Simulation summary

tetragonal (P42/nmc) Hf0.5Zr0.5O2 with Si on 3.12% of the cation sites and uncompensated vacancies on 1.56% of the O sites, stress-free, one quasi-random Zr16Hf15SiO63 cell
functional: r2SCAN+rVV10
average effective coordination number of O: 3.2
mean interatomic distance from O to its bonded neighbors: 2.111 Å

non-polar orthorhombic Hf0.5Zr0.5O2 (space group Pbcn) doped with 12.5 cat.% Sb and charge-balanced by oxygen vacancies on 3.12% of oxygen sites, zero stress, one Hf14Zr14Sb4O62 special quasirandom structure (SQS)
functional: r2SCAN+rVV10
average effective coordination number of O: 2.9
mean interatomic distance from O to its bonded neighbors: 2.091 Å

polar Pca2₁ phase of Hf0.5Zr0.5O2 with 3.12 cat.% Ca and compensating vacancies on 1.56% of O sites, on a (001) polar-phase template at +1% epitaxial strain, in its own energetically favored orientation, one Zr16Hf15CaO63 quasirandom configuration
functional: r2SCAN+rVV10
average effective coordination number of O: 3.4
mean interatomic distance from O to its bonded neighbors: 2.140 Å

polar Pca2₁ phase of Hf0.5Zr0.5O2 with 12.5 cat.% Ga and compensating vacancies on 3.12% of O sites, (001) growth plane, 0% biaxial strain, disorder represented by a single quasi-random Hf14Zr14Ga4O62 supercell
functional: r2SCAN+rVV10
average effective coordination number of O: 3.2
mean interatomic distance from O to its bonded neighbors: 2.101 Å

ZrO2:In,Nb (12.5 and 12.5 cat%, respectively) in the monoclinic P21/c phase, zero stress, one Zr24In4Nb4O64 special quasirandom structure (SQS)
functional: r2SCAN+rVV10
average effective coordination number of O: 3.4
mean interatomic distance from O to its bonded neighbors: 2.130 Å

polar Pca2₁ phase of Hf0.5Zr0.5O2 with 6.25 cat.% Sc and compensating vacancies on 1.56% of O sites, on a (111) polar-phase template at +3% epitaxial strain, in its own energetically favored orientation, one Hf15Zr15Sc2O63 quasirandom configuration
functional: r2SCAN+rVV10
average effective coordination number of O: 3.3
mean interatomic distance from O to its bonded neighbors: 2.145 Å

wurtzite ZnO with Li on 16.7% of the cation sites and In on 16.7% of the cation sites, stress-free, one quasi-random Zn32Li8In8O48 cell
functional: r2SCAN+rVV10
average effective coordination number of O: 3.9
mean interatomic distance from O to its bonded neighbors: 1.986 Å

polar orthorhombic (Pca21) Hf0.5Zr0.5O2 with Be on 6.25% of the cation sites and compensating vacancies on 3.12% of the O sites, stress-free, one quasi-random Hf15Zr15Be2O62 cell
functional: r2SCAN+rVV10
average effective coordination number of O: 3.1
mean interatomic distance from O to its bonded neighbors: 2.077 Å

monoclinic (P21/c) Hf0.5Zr0.5O2 with Sn on 6.25% of the cation sites, clamped to the polar phase's (001) plane at +2% biaxial strain, in its own lowest orientation, one quasi-random Hf15Zr15Sn2O64 cell
functional: r2SCAN+rVV10
average effective coordination number of O: 3.4
mean interatomic distance from O to its bonded neighbors: 2.132 Å

polar Pca2₁ phase of Hf0.5Zr0.5O2 with 6.25 cat.% La and compensating vacancies on 1.56% of O sites, on a (111) polar-phase template at 0% epitaxial strain, in its own energetically favored orientation, one Hf15Zr15La2O63 quasirandom configuration
functional: r2SCAN+rVV10
average effective coordination number of O: 3.3
mean interatomic distance from O to its bonded neighbors: 2.142 Å

polar orthorhombic (Pca21) ZrO2 with Ga on 3.12% of the cation sites and Nb on 3.12% of the cation sites, stress-free, one quasi-random Zr30GaNbO64 cell
functional: r2SCAN+rVV10
average effective coordination number of O: 3.3
mean interatomic distance from O to its bonded neighbors: 2.134 Å

NaCl-type AlN with calcium substituting for 8.33% of the cations and oxygen for 8.33% of the anions, zero stress, one Al44Ca4N44O4 special quasirandom structure (SQS)
functional: r2SCAN+rVV10
average effective coordination number of O: 4.7
mean interatomic distance from O to its bonded neighbors: 2.034 Å

P21/c ZrO2 co-doped with 6.25% La and 3.12% Ti on the cation sublattice, charge-compensated by vacancies on 1.56% of O sites, zero stress, one Zr29La2TiO63 special quasirandom structure (SQS)
functional: r2SCAN+rVV10
average effective coordination number of O: 3.3
mean interatomic distance from O to its bonded neighbors: 2.141 Å

Y-doped tetragonal (P42/nmc) Hf0.5Zr0.5O2 with Y on 6.25% of cation sites and compensating vacancies on 1.56% of O sites, on a (001) polar-phase template at -2% epitaxial strain, in its own energetically favored orientation, one Hf15Zr15Y2O63 quasirandom configuration
functional: r2SCAN+rVV10
average effective coordination number of O: 3.5
mean interatomic distance from O to its bonded neighbors: 2.150 Å

antipolar Pbca-Hf0.5Zr0.5O2 with 37.5% of the host cations replaced by cerium, zero stress, one Ce12Hf10Zr10O64 special quasirandom structure (SQS)
functional: r2SCAN+rVV10
average effective coordination number of O: 3.4
mean interatomic distance from O to its bonded neighbors: 2.193 Å

polar Pca2₁ phase of Hf0.5Zr0.5O2 with 6.25 cat.% Ga and compensating vacancies on 1.56% of O sites, (111) growth plane, +2% biaxial strain, disorder represented by a single quasi-random Hf15Zr15Ga2O63 supercell
functional: r2SCAN+rVV10
average effective coordination number of O: 3.3
mean interatomic distance from O to its bonded neighbors: 2.128 Å

Dy:Hf0.5Zr0.5O2 in the antipolar Pbca phase, 12.5 cation% Dy, with compensating V_O on 3.12% of O sites, zero stress, one Hf14Zr14Dy4O62 special quasirandom structure (SQS)
functional: r2SCAN+rVV10
average effective coordination number of O: 3.4
mean interatomic distance from O to its bonded neighbors: 2.145 Å

Pb-doped tetragonal (P42/nmc) Hf0.5Zr0.5O2 with Pb on 3.12% of cation sites and compensating vacancies on 1.56% of O sites, zero stress, one Zr16Hf15PbO63 special quasirandom structure (SQS)
functional: r2SCAN+rVV10
average effective coordination number of O: 3.3
mean interatomic distance from O to its bonded neighbors: 2.142 Å

polar Pca2₁ phase of Hf0.5Zr0.5O2 with 12.5 cat.% In and compensating vacancies on 3.12% of O sites, zero stress, one Hf14Zr14In4O62 special quasirandom structure (SQS)
functional: r2SCAN+rVV10
average effective coordination number of O: 3.4
mean interatomic distance from O to its bonded neighbors: 2.139 Å

nonpolar layered hexagonal GaN with its layers held flat and zinc substituting for 4.17% of the cations and oxygen for 4.17% of the anions, zero stress, one Ga46Zn2N46O2 special quasirandom structure (SQS)
functional: r2SCAN+rVV10
average effective coordination number of O: 3.1
mean interatomic distance from O to its bonded neighbors: 1.939 Å

wurtzite GaN in which Be replaces 2.08% of the cations and O replaces 2.08% of the anions, zero stress, one Ga47BeN47O special quasirandom structure (SQS)
functional: r2SCAN+rVV10
average effective coordination number of O: 3.5
mean interatomic distance from O to its bonded neighbors: 1.981 Å

antipolar orthorhombic (Pbca) Hf0.5Zr0.5O2 with Ge on 6.25% of the cation sites and uncompensated vacancies on 3.12% of the O sites, stress-free, one quasi-random Hf15Zr15Ge2O62 cell
functional: r2SCAN+rVV10
average effective coordination number of O: 3.4
mean interatomic distance from O to its bonded neighbors: 2.129 Å

polar orthorhombic (Pca21) Hf0.5Zr0.5O2 with Si on 6.25% of the cation sites, clamped to the polar phase's (111) plane at 0% biaxial strain, in its own lowest orientation, one quasi-random Hf15Zr15Si2O64 cell
functional: r2SCAN+rVV10
average effective coordination number of O: 3.1
mean interatomic distance from O to its bonded neighbors: 2.078 Å

Gd/F co-doped o-Hf0.5Zr0.5O2 (nonpolar Pbcn, Gd on 3.12% of cation sites, F on 1.56% of anion sites), zero stress, one Zr16Hf15GdO63F special quasirandom structure (SQS)
functional: r2SCAN+rVV10
average effective coordination number of O: 2.9
mean interatomic distance from O to its bonded neighbors: 2.090 Å
average effective coordination number of F: 3.0
mean interatomic distance from F to its bonded neighbors: 2.207 Å